Simulation summary

* Ni₃Si₄ (C2/m), (010)-oriented surface, thickness t = 9.0 Å: MS1 (remark: doubtful: it includes the strain energy of another functional's geometry) specific surface energy 1.89 J/m²
* MgCdZnTe₃ (Imm2), (010)-oriented surface, thickness t = 6.7 Å: PET-OMAD-S+D3(BJ) (machine-learned potential) specific surface energy 0.54 J/m²
* MnAlSi (I4mm), (110)-oriented surface, thickness t = 8.5 Å: PET-OMat-S (machine-learned potential) specific surface energy 1.71 J/m²
* HfZr₅Ru₄ (P4/mmm), (110)-oriented surface, thickness t = 9.1 Å: r²SCAN specific surface energy 2.02 J/m²
* Hf₃TiAs₄ (P3m1), (112̄0)-oriented surface, thickness t = 5.6 Å: SOGGA (remark: doubtful: it includes the strain energy of another functional's geometry) specific surface energy 1.78 J/m²
* VPd₂Cu (P4/mmm), (110)-oriented surface, thickness t = 3.8 Å: LDA (remark: doubtful: it includes the strain energy of another functional's geometry) specific surface energy 2.53 J/m²
* NbCo (P6₃/mmc), (101̄0)-oriented surface, thickness t = 4.3 Å: GGA-PBEsol specific surface energy 3.00 J/m²
* Zr₂N (P3̄m1), (101̄0)-oriented surface, thickness t = 11.3 Å: GGA-PBEsol specific surface energy 2.43 J/m²
* LaScAl₂ (P4/mmm), (110)-oriented surface, thickness t = 10.0 Å: PET-OMat-S (machine-learned potential) specific surface energy 0.92 J/m²
* Pb₂Sn₂SeTe₃ (R3̄m), (101̄0)-oriented surface, thickness t = 6.4 Å: LDA (remark: doubtful: it includes the strain energy of another functional's geometry) specific surface energy 0.48 J/m²
* Ti₂C (dititanium carbide) (P3̄m1), (112̄0)-oriented surface, thickness t = 9.1 Å: HSE (remark: doubtful: it includes the strain energy of another functional's geometry) specific surface energy 2.83 J/m²
* Cd₅S₃Te₂ (Imm2), (100)-oriented surface, thickness t = 6.5 Å: HISS (remark: doubtful: it includes the strain energy of another functional's geometry) specific surface energy 0.36 J/m²
* Ca2MgWN4 (Pmn21), (110) surface, 9.5 Å film: HISS (remark: doubtful: it includes the strain energy of another functional's geometry) specific surface energy 0.83 J/m²
* ZnSnBi₂ (I4̄2d), (110)-oriented surface, thickness t = 9.1 Å: PET-OMat-S (machine-learned potential) specific surface energy 0.31 J/m²
* HfTiNbPd (P4mm), (110)-oriented surface, thickness t = 9.2 Å: PET-MAD-S 1.6 (machine-learned potential) specific surface energy 1.96 J/m²
* Nb₂BAs (P6₃/mmc), (112̄0)-oriented surface, thickness t = 5.0 Å: r²SCAN specific surface energy 2.67 J/m²
* MnFe2Co3 (Cmmm), (100) surface, 8.3 Å film: MEAM (force field) specific surface energy 2.23 J/m²
* SrCuSn₂ (Cmcm), (001)-oriented surface, thickness t = 6.8 Å: HSE (remark: doubtful: it includes the strain energy of another functional's geometry) specific surface energy 0.75 J/m²
* CrRu2Zn (P4/mmm), (110) surface, 4.1 Å film: r²SCAN specific surface energy 2.42 J/m²
* Hf₂NbVN₄ (Cm), (010)-oriented surface, thickness t = 7.8 Å: r²SCAN+D3(BJ) (remark: doubtful: it includes the strain energy of another functional's geometry) specific surface energy 3.11 J/m²
* MgHfZn (P4/nmm), (100) surface, 6.4 Å film: GGA-PBEsol specific surface energy 1.48 J/m²
* SrCa₂Au₃ (P4/mmm), (101)-oriented surface, thickness t = 3.4 Å: GGA-PBEsol specific surface energy 0.88 J/m²
* La₂CuSi (R3m), (112̄0)-oriented surface, thickness t = 6.3 Å: GGA-PBEsol specific surface energy 1.10 J/m²
* Mg2SeTe (P4/mmm), (110) surface, 8.6 Å film: HSE specific surface energy 0.24 J/m²
* MgRh₂Al (P4/mmm), (110)-oriented surface, thickness t = 10.6 Å: HSE (remark: doubtful: it includes the strain energy of another functional's geometry) specific surface energy 2.00 J/m²
* ScNiC₂ (P4/nmm), (100)-oriented surface, thickness t = 6.7 Å: GGA-PBEsol specific surface energy 2.28 J/m²
* RbZnP (P6̄m2), (112̄0)-oriented surface, thickness t = 10.1 Å: r²SCAN+D3(BJ) specific surface energy 0.61 J/m²
* Au₃InSbBi (P2₁/m), (010)-oriented surface, thickness t = 6.1 Å: r²SCAN (remark: doubtful: it includes the strain energy of another functional's geometry) specific surface energy 0.51 J/m²
* La₂Rh₃Ge (P6₃/mmc), (101̄0)-oriented surface, thickness t = 9.7 Å: MACE-MPA-0 (machine-learned potential) specific surface energy 1.09 J/m²
* ReO3 (P6/mmm), (10-10) surface, 15.4 Å film: MACE-MPA-0 (machine-learned potential) specific surface energy 1.19 J/m²
* HfZr₄Ag (P4/mmm), (110)-oriented surface, thickness t = 4.4 Å: r²SCAN+rVV10 specific surface energy 1.69 J/m²
* Hf₂Nb₂Zn (I4/mmm), (110)-oriented surface, thickness t = 9.4 Å: vdW-DF2 (remark: doubtful: it includes the strain energy of another functional's geometry) specific surface energy 1.68 J/m²